According to vdW-DF2, a substitutional Sn impurity at the Ga site (SnGa) (next to 3 As and 1 Sb) in GaIn2As2Sb (P1, #1) (1/6 substitution) has a ΔE_sub of 0.5 eV. At the mBEEF level, a substitutional Sc impurity at the Ag site (ScAg) in chalcopyrite silver aluminum sulfide (1/8 substitution) (remark: doubtful: it includes the strain energy of another functional's geometry) shows a ΔE_sub of 0.1 eV. According to r²SCAN+D3(BJ), a substitutional Re impurity at the W site (ReW) (site 2 of 3) in Mo5W7 (Cmmm, #65) (1/14 substitution) has a ΔE_sub of 0.1 eV. According to DFT (r2SCAN), a substitutional C impurity at the Ge site (CGe) (site 1 of 5) in Ge5Si7 (Pm, #6) (1/10 substitution) has a ΔE_sub of 1.4 eV. At the hybrid DFT (HSE06) level, Ge substituting for V in VCo3 (Pm-3m) (1 in 8) shows a ΔE_sub of 0.0 eV. At the DFT (r2SCAN) level, Mg substituting for Sc in Sc2Ni3Zn (P63/mmc) (1 in 12) shows a ΔE_sub of 0.5 eV. According to vdW-DF, Pt substituting for Pd (4-fold site) in BaPd2P2 (Cmme) (1 in 12) (remark: doubtful: it includes the strain energy of another functional's geometry) has a ΔE_sub of 0.0 eV. At the DFT (PBEsol) level, a substitutional Na impurity at the Ti site (NaTi) in B11 AuTi (P4/nmm, #129) (1/16 substitution) shows a ΔE_sub of 2.6 eV. According to N12, a substitutional Zn impurity at the Fe site (ZnFe) in FeHf5Sb2 (C2/c, #15) (1/4 substitution) has a ΔE_sub of 0.2 eV. At the r²SCAN+rVV10 level, a substitutional Ge impurity at the Sn site (GeSn) in Sn2TlBr5 (Fmmm, #69) (1/8 substitution) shows a ΔE_sub of 0.8 eV. At the hybrid DFT (HSE06) level, a substitutional Re impurity at the Al site (ReAl) in CsCl-type ruthenium aluminide (1/16 substitution) shows a ΔE_sub of 0.3 eV. According to hybrid DFT (HSE06), a substitutional Zr impurity at the Ti site (ZrTi) in NbTi3N4 (Pm-3m, #221) (1/12 substitution) has a ΔE_sub of 0.2 eV. At the r²SCAN+D3(BJ) level, a substitutional Hf impurity at the vanadium site (Hf_V) in magnesium orthovanadate (Mg3V2O8) (Cmce, #64) (1/4 substitution) shows a ΔE_sub of 0.5 eV. At the BEEF-vdW level, a substitutional Li impurity at the Hg site (LiHg) in Zn2HgS3 (P21, #4) (1/4 substitution) (remark: doubtful: it includes the strain energy of another functional's geometry) shows a ΔE_sub of -1.6 eV. At the DFT (PBEsol) level, Hf substituting for Zr in Zr2PdNi3In2 (P-4m2) (1 in 8) shows a ΔE_sub of 0.0 eV. According to r²SCAN+D3(BJ)-ATM+SOC, a substitutional Cl impurity at the Te site (ClTe) in zirconium monotelluride (ZrTe) (P-6m2, #187) (1/18 substitution) (remark: doubtful: it includes the strain energy of another functional's geometry) has a ΔE_sub of 0.6 eV.